Computed values

Calculations on Na2MnS2 (Ibam) with r²SCAN yield a largest local moment of 3.96 μ_B, a saturation magnetic polarisation J_s of 0.00 T and a magnetic energy difference ΔE = E_other − E_FM (lowest-energy other order) of -280 meV per magnetic atom.